{"compound": "gaseous toluene", "system": "C atom (bonded to H and 2 C; the 2nd highest in binding energy of 3 such), isolated molecule", "method": "PBEsol ΔSCF on r2SCAN+rVV10 geometries", "C 1s core-electron binding energy (CEBE) relative to vacuum after calibration to a single measured line [eV]": 290.15, "C 1s core-level shift with respect to C bound to 4 H atoms in gaseous CH4 [eV]": -0.69}
{"compound": "amorphous InGaZnO4 (cooled at 270 K/ps)", "system": "Zn atom (with a share of the trapped electrons; neighbours O at 1.98, 2.17 and 2.20 Å; nearest metal In at 2.58 Å; 1.57 Å from the defect) at an O vacancy holding one H (charge -1; as H on metal; the missing O was bonded to 1 In, 1 Ga and 1 Zn; nearest metals Zn at 1.6 Å, In at 2.0 Å, Ga at 2.5 Å, Zn at 3.1 Å and Zn at 3.5 Å)", "method": "r2SCAN ΔSCF", "remark": "not checked against measurements; a learned potential made the glass; it may ionize in a larger cell; metals trap two of the electrons, and in HSE06 such forms are almost never as stable as charge +1; includes a lasting rearrangement of the glass; without the cell's charged background, about 0.2 eV higher per unit of positive charge", "EB(Zn 2p) − ⟨EB(Zn 2p, defect-free film)⟩ [eV]": -0.02}
{"compound": "Y6Pt13Ga4", "space_group": "Im-3m", "system": "r2SCAN structure", "method": "HSE06", "vF (Fermi-surface average) [×10⁵ m/s]": 5.60}
{"compound": "c-silicon", "system": "niobium at a substitutional site, charge 0, spin 1/2, about D2d symmetry, nucleus: Si with 4 Si at 2.35 to 2.36 Å, 3.84 Å from the atom with the most spin, mean of 4 alike", "method": "r2SCAN on HSE06 geometries", "remark": "the isotropic part lacks core polarization", "²⁹Si Fermi contact term [MHz]": -1.42, "A_dip(²⁹Si) (A∥ = A_iso + 2A_dip) [MHz]": 0.18}
{"compound": "SiH4* → SiH3* + H* on Mo(110) precovered with 10.7 O/nm²", "system": "1.12 nm² cell", "method": "harmonic transition-state theory on rev-vdW-DF2", "remark": "this method missed its lab check on clean surfaces' barriers; the layer rearranges into a lower form than its reference; the layer rearranges into a higher form than its reference, and a lower one may exist; an adsorbed state may be short-lived; the layer has a lower arrangement that the search missed", "log10(k_rev/s⁻¹) at 300 °C, per site at unit coverages": -0.5}
{"compound": "the gas-phase oxidative addition CuI + HCl → CuHClI", "method": "PBE0-D3(BJ)//ωB97X-D3(BJ)", "remark": "the same calculation in ωB97M-V missed its lab check on transition metals' reaction enthalpies; a species has a lower, rearranged form; the path may end in a higher isomer of the product; a species is a high-lying triplet, not what would really form", "heat of reaction ΔH at 298 K [kJ/mol]": 135.5}
{"compound": "amorphous SiO2 with an orthorhombic Hf0.5Zr0.5O2(100) overlayer", "system": "Zr atom (bonded to 7 O at 1.99 to 2.60 Å; 2.4 Å from the defect's centre; 3.9 Å into the orthorhombic Hf0.5Zr0.5O2 from the interface) at an O vacancy (charge +2; 1.8 Å into the orthorhombic Hf0.5Zr0.5O2 from the interface) in a stack", "method": "r2SCAN ΔSCF on HSE06 geometries", "remark": "atoms' shifts narrowly missed their lab check; one small model of the interface; the alloy is an ordered stand-in", "Zr 3d core-level shift (CLS) referenced to the same atom in the defect-free cell [eV]": 0.24}
{"compound": "clean Cu(111) surface", "system": "reaction RuO4 → RuO4* (between the inhibitors) at a full inhibitor layer of 1-hexyne (bound by BuCCH → C6H9* + ½ H2; 6.1 per nm²), 1.48 nm² cell, gas at 10 Pa", "method": "transition-state theory on optB88-vdW//r2SCAN+rVV10", "remark": "not checked against measurements; each molecule is taken to wait as the bound ion; from a constrained structure, not a true saddle; the adsorbed precursor is ionized, so this holds only at about one per cell; the inhibitors move aside, over an unknown barrier; the top may be a constrained point on the way into the layer; with estimated vibrations", "lg(r_net / s⁻¹) per site, competing pathways excluded, T = 150 °C": -5.1, "lg(r_net / s⁻¹) per site, competing pathways excluded, T = 250 °C": -3.7, "lg(r_net / s⁻¹) per site, competing pathways excluded, T = 350 °C": -3.9}
{"compound": "LaF3(0001)", "system": "reaction La(OH)* + 2 F* → La vacancy + LaF2(OH)(g) at a top La atom (originally bonded to 9 F), 1.33 nm² cell", "method": "r2SCAN+rVV10", "remark": "not checked against measurements", "energy change on desorption of the etch product [eV]": 6.39}
{"compound": "clean W(110) surface", "system": "hexamethyldisilazane adsorbed, 1.13 nm² cell", "method": "transition-state theory on rev-vdW-DF2//r2SCAN+rVV10", "remark": "this method missed its lab check on desorption", "Arrhenius activation energy of molecular desorption at 250 °C [eV]": 0.72, "log10 k_des (k_des in s⁻¹) for desorption of the intact molecule at 150 °C": 10.9, "log10 k_des (k_des in s⁻¹) for desorption of the intact molecule at 250 °C": 12.6}
{"compound": "LaPdSb2", "space_group": "P4/nmm", "system": "r2SCAN structure", "method": "LAK + Boltzmann transport with a constant relaxation time", "remark": "the same calculation in r2SCAN missed its lab check on Hall coefficients for a constant mean free path; without dispersion, so weakly bound layers or chains may lie too far apart; the mean Hall coefficient's sign depends on the scattering that is assumed; so anisotropic that a polycrystal's value can lie far from the mean", "ordinary Hall coefficient R0 at 295 K in a weak field parallel to a (negative for electron-like carriers) [×10⁻¹⁰ m³/C]": -0.128, "low-field ordinary RH (295 K, H ∥ c) [×10⁻¹⁰ m³/C]": 0.255, "low-field ordinary Hall constant at 295 K, averaged over field directions (positive if hole-like) [×10⁻¹⁰ m³/C]": 0.000}
{"compound": "In2O3 (amorphous)", "system": "In atom (bonded to 5 O; to 6 O without the defect; 2.56 Å from the defect) at interstitial H (charge -1; as a hydroxyl; nearest metals In at 2.6 Å, In at 2.6 Å, In at 2.8 Å, In at 2.9 Å and In at 3.0 Å)", "method": "HSE06 on r2SCAN geometries", "remark": "such values missed their lab check, which had only other elements; a learned potential made the glass; it may ionize in a larger cell; metals trap two of the electrons, and in HSE06 such forms are almost never as stable as charge +1; includes a lasting rearrangement of the glass", "nuclear quadrupole interaction constant C_Q(¹¹⁵In) [MHz]": -215}
{"compound": "diamond-cubic germanium", "space_group": "Fd-3m", "system": "complex formed by sulfur at a substitutional site and an oxygen interstitial defect, at the measured lattice, charge 0, C1 symmetry, local vibrational mode: the 3rd highest of 4, mainly a stretch of Ge-S", "method": "RPBE", "harmonic vibrational frequency (64-site supercell, single k-point) [1/cm]": 339}
{"compound": "amorphous HfO2 with 6.7 OH per nm²", "system": "reaction O-H* + Hf(NEtMe)4 → O-Hf(NEtMe)3* + HNEtMe (Hf(NEtMe)4 = tetrakis(ethylmethylamido)hafnium) at a full inhibitor layer of bis(dimethylamino)dimethylsilane (bound by SiMe2(NMe2)2 + H* → SiC4H12N* + C2H7N; 1.7 per nm²), 1.19 nm² cell, gas at 10 Pa", "method": "transition-state theory on rev-vdW-DF2//r2SCAN+rVV10", "remark": "not checked against measurements; a surface atom is drawn up, over an unknown barrier; an unconfirmed saddle; one patch of a glass that a learned potential made; with estimated vibrations", "lg(r_net / s⁻¹) per site, competing pathways excluded, T = 150 °C": -18.1, "lg(r_net / s⁻¹) per site, competing pathways excluded, T = 250 °C": -15.7, "lg(r_net / s⁻¹) per site, competing pathways excluded, T = 350 °C": -14.1}
{"compound": "aluminum nitride", "space_group": "P63mc", "system": "wurtzite structure, in uniaxial strain normal to (10-10), lateral lattice held", "method": "r²SCAN", "stored elastic energy at 18% elongation [meV atom⁻¹]": 338.7, "stored elastic energy at 19.5% elongation [meV atom⁻¹]": 384.3, "stored elastic energy at 21% elongation [meV atom⁻¹]": 428.5}
{"compound": "bond scission in a free InH2(AsH3) molecule to form InH2 and AsH3", "method": "ωB97M-V//ωB97X-D3(BJ)", "remark": "not checked against measurements", "bond dissociation energy at 0 K [eV]": 0.23}
{"compound": "orthorhombic (Pca2_1) Hf0.5Zr0.5O2(001) ferroelectric capacitor with Ti-terminated TiN(111) electrodes at zero bias", "system": "8 cation planes thick, ordered alloy, rock-salt TiN strained to fit the film, abrupt single-domain model, polarization counted from cubic fluorite, with 1/6 O removed for each outermost cation at its top interface, polarized toward the top interface", "method": "TASK on r2SCAN+rVV10 geometries", "remark": "the same calculation in HSE06 missed its lab check; a band edge is near the Fermi level in r2SCAN+rVV10, so carriers may spill into the film", "EC − EF at the interface that the polarisation points away from [eV]": 1.06, "electron SBH at the interface on the head side of the polarization vector [eV]": 0.30, "p-type Schottky barrier with polarisation pointing away from the interface [eV]": 4.26, "hole Schottky barrier height with polarization pointing toward the interface [eV]": 5.02}
{"compound": "wurtzite AlN with Sr on 25% of the cation sites and Hf on 25% of the cation sites", "system": "stress-free, one quasi-random Al24Sr12Hf12N48 cell, single domain", "method": "r2SCAN+rVV10", "clamped-ion contribution to the piezoelectric constant e33 [C/m²]": -0.49, "piezoelectric tensor component e33, internal-displacement contribution [C/m²]": 2.21, "clamped-ion elastic constant C33 [GPa]": 321}
{"compound": "α-cristobalite SiO2(101) with 4.9 single silanols per nm²", "system": "etch step (*O)3Si(CF3) + HF(g) → (*O)2SiF(CF3) + *OH (HF breaking the Si-O back bond), 1.63 nm² cell", "method": "r2SCAN+rVV10", "ZPE correction to the activation energy from the adsorbed state [eV]": -0.08, "change in zero-point energy from the separated reactants to the transition state [eV]": 0.00, "zero-point energy correction to the adsorption energy prior to reaction [eV]": 0.08, "zero-point term in the energy of reaction, referenced to the separated reactants [eV]": 0.08}
{"compound": "wurtzite indium nitride", "system": "indium-site hafnium, with chemical potentials relative to the elements of -4.1 eV for Hf and 0 eV for In", "method": "r2SCAN with HSE06 band edges + a hydrogenic model with r2SCAN's band mass", "remark": "an unsure finite-size correction; not checked against measurements", "defect formation energy ΔHD,q (q = 0, EF = EV) [eV]": -0.64}
{"compound": "splitting of GeH3-OH at its Ge-O bond by H3PO4 with water as the solvent", "system": "3 further explicit waters, etchant at 1 mol/L, associative path", "method": "LC-ωPBE-D3(BJ)/SMD//B3LYP-D4", "remark": "this method missed its lab check; the change with temperature is unreliable", "log₁₀(k_TST/s⁻¹) per bond (80 °C, [etchant] = 1 M)": 3.5, "log₁₀(k_TST/s⁻¹) per bond (160 °C, [etchant] = 1 M)": 3.6}
{"compound": "the aqueous cleavage of the In-P bond of In(OH)2(H2O)-PH2 (a cluster model of InP) by water (helped by NH3)", "system": "3 further explicit waters, etchant at 1 mol/L, hydrolysis", "method": "ωB97M-V/C-PCM//B3LYP-D4", "remark": "this method missed its lab check; the change with temperature is unreliable; the metal has fewer neighbors than in many solids, so may react far more easily than its film; the metal may hold too few waters; ωB97M-V's barriers on metals are below measured ones", "log₁₀(k_TST/s⁻¹) per bond (80 °C, [etchant] = 1 M)": -2.8}
{"compound": "TiN(111), with a full layer of O in the places of the next N, and H on one O in three", "system": "reaction O-H* + MoOCl4 → O-MoOCl3* + HCl, 0.93 nm² cell", "method": "rev-vdW-DF2//r2SCAN+rVV10", "remark": "not checked against measurements", "reaction energy with the products still adsorbed, referenced to the separated reactants [eV]": -1.16, "ΔE_rxn (separated reactants → separated products) [eV]": -0.74, "product desorption energy [eV]": 0.43}
{"compound": "bare C54-TiSi2(001)", "system": "dicarbonyl(methylcyclopentadienyl)(nitrosyl)molybdenum adsorbed, 1.57 nm² cell", "method": "transition-state theory on optB88-vdW//r2SCAN+rVV10", "remark": "not checked against measurements; the adsorbed molecule has a nearly broken bond; the slab has a lower form", "Arrhenius activation energy of molecular desorption at 250 °C [eV]": 4.20, "log10 k_des (k_des in s⁻¹) for desorption of the intact molecule at 150 °C": -27.9, "log10 k_des (k_des in s⁻¹) for desorption of the intact molecule at 250 °C": -18.3, "log10 k_des (k_des in s⁻¹) for desorption of the intact molecule at 350 °C": -11.8, "log10 k_des (k_des in s⁻¹) for desorption of the intact molecule at 450 °C": -7.2}